Calculated properties

When Vac_{As} (q = 0) in B₄P₂AsSb (#160) (calculated in a cell of 72 atoms) is calculated with r²SCAN, the total spin magnetic moment of the cell is 1 μ_B and the largest local spin magnetic moment μ_spin is 0.260 μ_B.
We ran r²SCAN on the (0001) Ti₆Al₂O surface (#164) (t_film = 18.5 Å) and found that its mean nearest-neighbor separation is 2.255 Å, its slab thickness d between the centres of the outermost atoms is 16.60 Å and its minimum nearest-neighbour distance is 2.072 Å.
We ran r²SCAN on the (110) surface of TiMo2Al (F-43m) (8.8 Å film) and found that its work function φ is 4.48 eV.
When a sheet of IrPS3Se (C2/m) (2 layers) is calculated with LDA, the VBM depth below vacuum is 5.78 eV.
When Sr₂Mg₅Ag₅ (#47) is calculated with GGA-PBEsol, the DOS near E_F (about ±0.4 eV) is 0.504 states/eV per atom.
When a two-dimensional structure of BiIn₂SbTe₆ (#6) (1 monolayer) is calculated with HSE06+D3, the energy of cleavage is 0.23 J/m2.
We ran LDA on V₆MoSi (#200) and found that its DOS near E_F (about ±0.4 eV) is 0.984 states/eV per atom.
When ordered Ge₀.₅Si₀.₅O₂ (#47) is calculated with AM05 (remark: doubtful: it includes the strain energy of another functional's geometry), the E_form is -2.12 eV per atom.
We ran BEEF-vdW on Sb_{Te} (site 6 of 7) in Mo₃VSeTe₇ (#156) (1 in every 21 substituted) and found that its ΔE_sub is 1.06 eV.
We ran r²SCAN on Zr2TaMoC4 (P1) and found that its DOS near E_F (about ±0.4 eV) is 0.354 states/eV per atom.
We ran HSE on Zn_{Al} (site 2 of 2) in TaCo₄Al₃ (#139) (1 in every 12 substituted) and found that its DOS near E_F (about ±0.4 eV) is 0.280 states/eV per atom and its largest local spin magnetic moment μ_spin is 1.147 μ_B.
When Bi substituting for Ti in TiS (P63/mmc) (1 in 18) is calculated with TM, the DOS near E_F (about ±0.4 eV) is 0.655 states/eV per atom.
When SnCd₂HgS₄ (#82) is calculated with r²SCAN (remark: doubtful: the cell and its end members may not have kept one structure), the ΔH_mix relative to SnHg₃S₄ (I4̄2m) and SnCd₃S₄ (I4̄2m) is 2.140 meV per atom.
We ran GGA-PBEsol on GaAl5Sb6 (Pmm2) and found that its onset energy of strong light absorption (abs. coeff. 10/μm) is 1.781 eV, its power reflection coefficient at 589 nm is 43.66 %, its real refractive index (589 nm) is 4.688, its optical extinction coefficient at a wavelength of 589 nm is 0.964, its real refractive index (193 nm) is 0.785 and its optical extinction coefficient at a wavelength of 193 nm is 2.132.
We ran r²SCAN on the (001) Ti₄CSb₂ surface (#139) (t_film = 21.0 Å) and found that its mean nearest-neighbor separation is 2.301 Å, its slab thickness d between the centres of the outermost atoms is 18.58 Å and its minimum nearest-neighbour distance is 2.009 Å.
We ran HSE on the (001) PbSnSe₂ surface (#129) (t_film = 12.1 Å) and found that its computed band gap is 0.87 eV.